formula & space group & system & functional & remark & ΔE$_{form}$ at ε$_{vol}$ = +1.5% (hydrostatic), q = -1, E$_F$ at VBM [meV] & ΔE$_{form}$ (+2% biaxial strain, (001) plane, q = -1, E$_F$ at VBM) [meV] & ΔE^f (q = -1, E$_F$ = E$_v$, σ ∥ [100], ε = +1%) [meV] \\
\hline
anatase TiO2 & I41/amd & Bi on Ti's site, in its lowest form at each charge & HSE06 & an unsure charge correction; not checked against measurements & -389 & -433 & -80 \\